Formula & Space group & Theory & Remark & Highest optical phonon frequency at Γ [cm-1] \\
\hline
C5H3ClN2O2 & P1 & r2SCAN+D3(BJ) & without LO-TO splitting & 3214 \\
Li2PdBr6 & R-3 & BEEF-vdW & without LO-TO splitting & 329 \\